Calculations on tetragonal Cl6 Cs2 Cu1 Pd1 (I4/mmm, No. 139) with r2SCAN meta-GGA yield a density of states within about 0.4 eV of the Fermi energy of 0.263 states/eV per atom.
With HSE06 hybrid DFT, we obtain for orthorhombic Au1 Nb1 Ti1 Zr1 (Cmm2, No. 35) a density of states within about 0.4 eV of the Fermi energy of 0.806 states/eV per atom.
Calculations on orthorhombic Mo4 Nb1 Si1 (Amm2, No. 38) with HSE06 hybrid DFT yield a density of states within about 0.4 eV of the Fermi energy of 0.595 states/eV per atom, a Voigt–Reuss–Hill shear modulus of 82.11 GPa, a Hill-averaged Young's modulus of 222.2 GPa, a Γ-point frequency of the computational cell's topmost phonon branch of 320.2 cm-1, a formation energy referenced to the Cmmm phases of Nb<sub>5</sub>Si and Mo<sub>5</sub>Si of -29.18 meV atom⁻¹ and a ν (Hill average) of 0.353.
With MS1, we obtain for orthorhombic Pd1 Si1 Ta1 (Pnma, No. 62) a density of states within about 0.4 eV of the Fermi energy of 0.504 states/eV per atom.
Calculations on NbAgAu3 (Cm) with optB88-vdW yield a density of states within about 0.4 eV of the Fermi energy of 0.762 states/eV per atom.
Calculations on trigonal Mo1 N2 Ti1 (P312, No. 149) with r2SCAN-L yield a density of states within about 0.4 eV of the Fermi energy of 0.354 states/eV per atom.
Calculations on cubic Ga4 In1 Mg1 S8 (F-43m, No. 216) ([111] axis strained by -3%, remaining dimensions unchanged) with r2SCAN meta-GGA yield a density of states within about 0.4 eV of the Fermi energy of 0.171 states/eV per atom, an energy relative to the unstrained structure of 7.273 meV atom⁻¹ and a uniaxial tensile stress (negative in compression) of -3.945 GPa.
Calculations on tetragonal Al1 Co5 In2 (I4/mmm, No. 139) with r2SCAN meta-GGA yield a density of states within about 0.4 eV of the Fermi energy of 0.646 states/eV per atom, a spin polarisation near the Fermi level of -39.03 %, a Γ-point frequency of the computational cell's topmost phonon branch of 301.7 cm-1 and a maximum site-projected spin moment of 2.187 μB.
With r2SCAN meta-GGA, we obtain for EuGe2-type CaSi2 (P-3m1) a density of states within about 0.4 eV of the Fermi energy of 0.162 states/eV per atom, a Voigt–Reuss–Hill shear modulus of 39.66 GPa, a Hill-averaged Young's modulus of 98.96 GPa, a C<sub>11</sub> of 151.2 GPa, a C<sub>12</sub> of 55.71 GPa and a C<sub>13</sub> of 34.12 GPa.
With DFT (PBEsol), we obtain for Fe6Co4NiPd (C2/m) a density of states within about 0.4 eV of the Fermi energy of 0.957 states/eV per atom, a spin polarisation near the Fermi level of -63.84 % and a maximum site-projected spin moment of 2.793 μB.
Calculations on cubic Cd3 In4 Mg4 Zn1 (P-43m, No. 215) with HSEsol yield a density of states within about 0.4 eV of the Fermi energy of 0.321 states/eV per atom.
With DFT-LDA, we obtain for monoclinic Ca1 O2 Ru2 S4 (C2, No. 5) a density of states within about 0.4 eV of the Fermi energy of 0.643 states/eV per atom.
With DFT-LDA, we obtain for monoclinic Au1 Ba1 O2 (C2/m, No. 12) a density of states within about 0.4 eV of the Fermi energy of 1.036 states/eV per atom.
Calculations on MnPbSeTe (P4mm) with rVV10 (remark: not the ground state) yield a density of states within about 0.4 eV of the Fermi energy of 0.218 states/eV per atom, a spin polarisation near the Fermi level of -31.35 %, a Γ-point frequency of the computational cell's topmost phonon branch of 200.4 cm-1 and a maximum site-projected spin moment of 4.353 μB.
With r2SCAN meta-GGA, we obtain for monoclinic Co1 V1 (P2/m, No. 10) a density of states within about 0.4 eV of the Fermi energy of 0.826 states/eV per atom and a Γ-point frequency of the computational cell's topmost phonon branch of 318.7 cm-1.
Calculations on orthorhombic Ba2 Br5 (Ibam, No. 72) (biaxial ε<sub>∥</sub> = -0.75%, (001) plane) with r2SCAN meta-GGA yield a density of states within about 0.4 eV of the Fermi energy of 0.220 states/eV per atom, an energy relative to the unstrained structure of 0.669 meV atom⁻¹ and a mean in-plane normal stress in the tension-positive convention of -0.440 GPa.
With r2SCAN meta-GGA, we obtain for orthorhombic Cr2 Ga1 In1 O8 (Imm2, No. 44) a density of states within about 0.4 eV of the Fermi energy of 0.304 states/eV per atom, a spin polarisation near the Fermi level of 99.84 % and a maximum site-projected spin moment of 1.396 μB.
With HSE06 hybrid DFT, we obtain for cubic Al8 Cu3 Ni1 (Pm-3m, No. 221) (remark: doubtful) a density of states within about 0.4 eV of the Fermi energy of 0.232 states/eV per atom.
With optB88-vdW, we obtain for monoclinic Ir2 La2 Pd1 (C2/m, No. 12) a density of states within about 0.4 eV of the Fermi energy of 0.594 states/eV per atom.
Calculations on orthorhombic Ge4 Hf1 Ta4 Ti2 Zr1 (Amm2, No. 38) (at p = 4 GPa) with DFT (PBEsol) yield a density of states within about 0.4 eV of the Fermi energy of 0.543 states/eV per atom.
Calculations on cubic Ga1 N1 Y3 (Pm-3m, No. 221) with r2SCAN+rVV10 yield a density of states within about 0.4 eV of the Fermi energy of 0.369 states/eV per atom.
With r2SCAN-L, we obtain for orthorhombic Al1 Cu1 Ni2 (Fmmm, No. 69) a density of states within about 0.4 eV of the Fermi energy of 0.405 states/eV per atom.
With BEEF-vdW, we obtain for orthorhombic Ge5 Pb3 (Pmm2, No. 25) a density of states within about 0.4 eV of the Fermi energy of 0.250 states/eV per atom.
Calculations on tetragonal Ca2 In1 Ir1 N1 (P4/mmm, No. 123) with rev-vdW-DF2 yield a density of states within about 0.4 eV of the Fermi energy of 0.469 states/eV per atom.
With HSE06 hybrid DFT, we obtain for trigonal Hf1 Mo2 N6 Nb3 (P3m1, No. 156) a density of states within about 0.4 eV of the Fermi energy of 0.325 states/eV per atom.
With r2SCAN meta-GGA, we obtain for monoclinic Ge3 Mn2 Pd2 Si1 Sr2 (C2, No. 5) a density of states within about 0.4 eV of the Fermi energy of 0.415 states/eV per atom, a spin polarisation near the Fermi level of 20.25 %, a Γ-point frequency of the computational cell's topmost phonon branch of 297.1 cm-1, a maximum site-projected spin moment of 3.825 μB and a formation energy referenced to the I-4m2 phases of SrPdMnGe<sub>2</sub> and SrPdMnSi<sub>2</sub> of -1.615 meV atom⁻¹.
With DFT (PBEsol), we obtain for trigonal Al5 As6 In1 (P-31m, No. 162) a density of states within about 0.4 eV of the Fermi energy of 0.320 states/eV per atom, a Voigt–Reuss–Hill shear modulus of 30.78 GPa, a Hill-averaged Young's modulus of 82.44 GPa, a Γ-point frequency of the computational cell's topmost phonon branch of 341.0 cm-1, a formation energy referenced to the P63/mmc phases of AlAs and InAs of 30.07 meV atom⁻¹ and a ν (Hill average) of 0.339.
With vdW-DF3-opt1, we obtain for trigonal Mo2 Se5 Te3 Ti2 (P3m1, No. 156) (biaxial ε<sub>∥</sub> = +2%, (0001) plane) a density of states within about 0.4 eV of the Fermi energy of 0.397 states/eV per atom, an energy relative to the unstrained structure of 7.318 meV atom⁻¹ and a mean in-plane normal stress in the tension-positive convention of 2.587 GPa.
Calculations on triclinic Au1 Nb2 (P-1, No. 2) with r2SCAN meta-GGA yield a density of states within about 0.4 eV of the Fermi energy of 0.853 states/eV per atom and a Γ-point frequency of the computational cell's topmost phonon branch of 222.3 cm-1.
With HSE06 hybrid DFT, we obtain for orthorhombic Fe1 Pb1 (Cmmm, No. 65) a density of states within about 0.4 eV of the Fermi energy of 0.335 states/eV per atom, a spin polarisation near the Fermi level of 4.19 % and a maximum site-projected spin moment of 3.162 μB.
Calculations on Ti<sub>3</sub>C<sub>2</sub>Sn MAX phase with r2SCAN+SOC yield a density of states within about 0.4 eV of the Fermi energy of 0.326 states/eV per atom.
With r2SCAN meta-GGA, we obtain for orthorhombic Co2 Hf1 Mn2 Si4 Zr1 (C222, No. 21) a density of states within about 0.4 eV of the Fermi energy of 0.722 states/eV per atom and a Γ-point frequency of the computational cell's topmost phonon branch of 481.0 cm-1.